First-principles data

At the DFT (r2SCAN) level, K2SI3Br3 (Fmm2) (+2.4% biaxial strain in the (001) plane, other dimensions held) shows a calculated smallest direct gap of 1.233 eV.